crystal	space group	system	method	remark	result
gas-phase silylation Hf(N(CH3)2)3Cp + SiH4 → Hf(N(CH3)2)3(SiH3) + CpH	-	-	transition-state theory with Eckart tunneling on PW6B95-D3(BJ)//ωB97X-D3(BJ)	not checked against measurements	log₁₀ of the rate coefficient in cm³ molecule⁻¹ s⁻¹ at 100 °C in the high-pressure limit -46.1; log₁₀ of the rate coefficient in cm³ molecule⁻¹ s⁻¹ at 200 °C in the high-pressure limit -39.1; log₁₀ of the rate coefficient in cm³ molecule⁻¹ s⁻¹ at 300 °C in the high-pressure limit -34.6; log₁₀ of the rate coefficient in cm³ molecule⁻¹ s⁻¹ at 400 °C in the high-pressure limit -31.4
hexagonal Hf	#194	under uniaxial tension along [2$\bar{1}$$\bar{1}$0], all other stress components relaxed	RPBE	not checked against measurements	ε$_{eng}$ at peak tensile stress 6.8 %
2H-AlN	-	Au-on-Al substitution (Au$_\text{Al}$), net magnetization 2 μB (q = +2), 3 μB (q = +1)	HSE06	-	(2+/+) CTL above the VBM 0.04 eV; (2+/+) CTL below the CBM 5.56 eV
vitreous Ga$_{2}$O$_{3}$	-	reaction Ga-O + H2 → Ga-H + H-O of one molecule with one Ga-O bond, local geometry of one site picked for low-energy transition and final states: 1.78 Å bond from the attacked Ga (4 O ligands) to the leaving O (bound to 2 Ga, 140° apart)	PBE0-D3(BJ) on r²SCAN+rVV10 geometries	not checked against measurements; a learned potential made the glass; the search is unsure in glasses with a metal	pre-reaction complex (PRC) formation energy from the free gas molecule and the empty glass host 0.20 eV
amorphous In-Ga-Zn-O (In:Ga:Zn = 1:2:1)	-	O atom (neighbours Ga at 1.91 Å (which has 5 O), Ga at 2.14 Å (3 O), In at 2.16 Å (5 O), In at 2.26 Å (5 O); 3.78 Å from the defect) at an O vacancy holding one H (charge 0; as H on metal; the missing O was bonded to 2 Ga and 1 Zn; nearest metals Ga at 1.7 Å, Ga at 1.9 Å, Zn at 2.6 Å, Ga at 3.0 Å and Ga at 3.2 Å)	HSE06 on r²SCAN geometries	not checked against measurements; a learned potential made the glass; it may ionize in a larger cell; this form is never the stable one in HSE06	isotropic hyperfine interaction constant of the ¹⁷O nucleus -76.0 MHz; ¹⁷O hyperfine principal value (smallest in magnitude) -67.6 MHz; ¹⁷O HFC tensor principal value of intermediate magnitude -67.9 MHz; principal value of A(¹⁷O) with the largest magnitude -92.5 MHz
reaction MoO2(acac)2* → MoO2(CH3C(O)CC(CH3)O)(acac)* + H* on Mo(110) precovered with 9.1 O per nm²	-	1.75 nm² cell, acac: acetylacetonate	harmonic transition-state theory on RPBE//rev-vdW-DF2	the barrier may be too high, as the path starts above the reactants' lowest state; may be too fast, as any rise to the separated fragments isn't counted	log10 k$_{fwd}$ (s⁻¹) at 200 °C 0.6; log10 k$_{fwd}$ (s⁻¹) at 300 °C 2.8; log10 k$_{fwd}$ (s⁻¹) at 400 °C 4.4; log10 of the reactive sticking probability at 300 °C, assuming no blocking by the layer -8.5
zinc-blende InP	F-43m	Mo on In's site, net spin 2 μB at charge +1 and 1 μB at charge 0	DD-r²SCAN	-	total mass-weighted distortion ΔQ (+1/0) 1.38 amu^½ Å; maximum atomic displacement between charge states +1 and 0 0.04 Å
reaction Co(iPr-amd)2* → Co(CH3CH(CH2)NC(CH3)NCH(CH3)CH3)(iPr-amd)* + H* on Co/Si-terminated CoSi(100) precovered with 10.2 H per nm²	-	1.56 nm² cell, iPr-amd: N,N'-diisopropylacetamidinate	r²SCAN+rVV10//rev-vdW-DF2	the same calculation in rev-vdW-DF2 missed its lab check on clean surfaces' barriers; the energy of spin polarization is rev-vdW-DF2's; the clean surface was searched harder than the layer; the slab's lower magnetic state isn't used; may be bound too weakly, as this method favours another spin	ΔΔE_TS (covered − clean, each vs. gas phase) 2.39 eV
In$_{2}$O$_{3}$(111) (bixbyite, Ia-3, fluorinated surface, 3.4 F/nm²)	-	reaction In(OiPr)3* → In vacancy + In(OiPr)3(g) at a top In atom (originally bonded to 3 O and 3 F), lateral cell area of 1.78 nm²	rev-vdW-DF2//r²SCAN+rVV10	not checked against measurements; a state may be metastable	E$_{des}$ of the etch product 6.21 eV
bare Ge(100), with buckled dimers (p(2×2))	-	reaction MgCp2 → Mg(C5H5)* + C5H5* (dissociative adsorption), 1.28 nm² slab cell	RPBE//r²SCAN+rVV10	not checked against measurements	adsorption energy prior to reaction, negative for binding 0.32 eV; reaction energy relative to the separated reactants 0.92 eV; energy of reaction from isolated reactants to product, at the best site identified 0.20 eV
Ru(EtCp)2 adsorbed on Ru(0001) precovered with 3.8 CO per nm²	-	simulation cell of 1.59 nm² in the surface plane	rev-vdW-DF2	-	q$_{ads}$ (Bader) 0.24 e; ΔΦ (after minus before adsorption) -1.34 eV; ω$_{max}$ of the adsorbate (harmonic) 3150 cm-1
bare hexagonal La2O3(0001)	-	ordered monolayer of the phosphonic acid C18H39O3P (R-PO(OH)2 → RPO3H* + H*, R = octadecyl, H* on a surface anion), 4.99 molecules per nm², 2 per cell	optB88-vdW on rev-vdW-DF2 geometries	not checked against measurements; protons moved, so the layer isn't quite the equation's product; includes a rearrangement of the surface	reaction energy per molecule relative to the uncoated surface and gas-phase molecules (negative = favorable) -4.35 eV
theta-TaN	P-6m2	S migration by the vacancy mechanism, path: the lowest for long-range travel within one plane, on N's site, paired with a vacancy of N	RPBE	a rival form or path lies close; not checked against measurements	activation volume for migration (positive when the barrier increases with pressure) 2.6 Å3; biaxial strain sensitivity of the activation energy for migration, (001) plane, tension positive -78 meV/%; lower limit over orientations of the slope of hopping barrier versus tensile strain, uniaxial loading along [100] -64 meV/%; (∂E$_{m}$/∂ε)_max over orientations, uniaxial stress along [100], tension positive 45 meV/%
monoclinic HfO2	P21/c	Sn on Hf's site next to interstitial H, net spin 0 μB at charge -1 and 1 μB at charge -2, in a metastable form at charge -1	DD-r²SCAN	one charge is never the lowest (negative U); the pair isn't bound at some charges; from an extrapolated curve; such barriers missed their lab check, and real ones can be far lower	classical electron-capture energy barrier from the crossing of the configuration-coordinate curves, initial charge -1 0.00 eV; Marcus activation energy for electron capture by the defect in charge state -1 0.01 eV
a-InGaZnO$_{4}$ obtained at a quenching rate of 270 K ps⁻¹	-	O atom (neighbours Zn at 2.01 Å (which has 4 O), Zn at 2.06 Å (4 O), In at 2.21 Å (5 O), In at 2.22 Å (5 O)), no defects, quench #8, broadening = 1 eV, energy calibrated to expt. ZnO peak	r²SCAN with a full core hole	such values missed their lab check; a learned potential made the glass	photon energy at which the O K-edge absorption cross section first reaches 0.25 Mb 531.81 eV; O K-edge XAS centroid (528–548 eV) 538.21 eV; oxygen K-edge absorption peak energy (1st of 3 peaks) 533.3 eV; O K-edge absorption peak energy (2nd of 3 peaks) 536.9 eV; position of the 3rd of 3 oxygen K-edge X-ray absorption peaks 542.2 eV
the reaction Al(N(CH3)2)(Me-amd)* → Al(N(CH3)2)* + Me-amd* on Al-terminated Ni2Al3(10-11)	-	Me-amd: N,N'-dimethylacetamidinate	rev-vdW-DF2	this method missed its lab check	activation barrier relative to the adsorbed reactant 0.74 eV
a Ga dangling bond (backed by three N) near the interface of SiO2 on the polar faces of GaN	-	0.7 Å into the GaN from interface 1, the Ga face, (0001), of GaN against SiO2, total charge 0, reaction: among the atoms of Ga-H + H2O, a step that breaks Ga-H and O-H and forms Ga-O, Ga-H and H-H	HSE06	one path at one site in one model; a more direct path may be much lower; not checked against measurements	energy at the top of the reaction barrier, taking the isolated uncharged passivated site plus H$_{2}$O in vacuum as zero -0.21 eV
[Cu(H$_{2}$O)$_{6}$]²⁺ + C$_{8}$H$_{4}$O$_{4}$²⁻ = [Cu(C$_{8}$H$_{4}$O$_{4}$)(H$_{2}$O)$_{5}$] + H$_{2}$O (aqueous)	-	ligand, in any protonation state: phthalate	ωB97M-V/SMD//B3LYP-D4 with no outer waters	this method missed its lab check; the method's mean absolute error on like measurements is 9.3 log units	base-10 logarithm of the binding constant K at 25 °C 13.6; standard Gibbs energy of reaction (Δ$_{r}$G°) at 25 °C -77.4 kJ mol⁻¹
aqueous Si-Br bond hydrolysis in the halogen-etched Si model cluster Si(SiH$_{3}$)$_{3}$-Br	-	no added explicit water, 1 mol L⁻¹ etchant, direct reaction path bypassing any adduct	r²SCAN-D4/SMD//B3LYP-D4	this method missed its lab check; rough, as its top isn't a saddle	Gibbs energy of activation at 25 °C taken as the largest increase from the reactants or any preceding minimum 110.9 kJ mol⁻¹; log10 of the reaction rate per bond in 1/s from the Eyring equation for pure water at 25 °C -6.6
(101)-oriented alpha-cristobalite SiO$_{2}$ with 4.9 Q3 Si-OH surface sites per nm²	-	band of the rock of CH3 bonded to Si (the highest in wavenumber of 3 such; 3 modes per cell) at the reacting site before the step O-SiMe3* + MoO2Cl2 → O-MoO2Cl* + SiMe3Cl (earlier: SiMe3(NMe2) binds at O-H and loses NMe2 as HNMe2), lateral cell size 1.6 nm²	r²SCAN+rVV10	-	participation of the named motion in the band 68 %
amorphous oxide of In and Zn in the atomic ratio 1:3	-	O atom (bonded to 3 In and 1 Zn; 3.24 Å from the defect) at an O vacancy (charge +2; the missing O was bonded to 1 In and 3 Zn; nearest metals Zn at 2.2 Å, Zn at 2.4 Å, Zn at 2.4 Å, In at 2.6 Å and Zn at 3.1 Å)	r²SCAN	such values missed their lab check; a learned potential made the glass	electric quadrupole coupling constant C_Q of the O-17 nucleus -2.04 MHz; quadrupolar asymmetry parameter η$_{Q}$ 0.84
free-standing GeO$_{2}$(110) (α-PbO$_{2}$-type parent phase, Pbcn, No. 60, thickness of 2 cation layers)	-	indices defined for lattice constants 4.3, 5.3, 4.8 Å, nothing adsorbed	HSE06 on r²SCAN+rVV10 geometries	not checked against measurements; the k-mesh can miss a band edge	electron affinity from the bulk CBM, averaged over both surfaces 5.15 eV
substrate-free film of 8 cation planes cut parallel to (100) from a halite-type MgO crystal (Fm-3m)	-	2×2 in-plane cell, uptake of 4 HF per face per 35 Å²	one-shot HSE06 on r²SCAN+rVV10 orbitals and geometries	not checked against measurements; sensitive to the arrangement of H; the k-mesh can miss a band edge	electron affinity from the bulk CBM, averaged over both surfaces -0.34 eV
amorphous oxide of In and Ga in the atomic ratio 1:5	-	O atom (bonded to 1 In and 3 Ga; to 1 In and 2 Ga without the defect; 3.19 Å from the defect) at interstitial H (charge -1; as a hydroxyl; nearest metals Ga at 2.4 Å, Ga at 2.7 Å, In at 2.7 Å, Ga at 2.8 Å and In at 3.2 Å)	LAK on r²SCAN geometries	such values missed their lab check; a learned potential made the glass; it may ionize in a larger cell; metals trap two of the electrons, and in HSE06 such forms are almost never as stable as charge +1	electric quadrupole coupling constant C_Q of the O-17 nucleus 4.61 MHz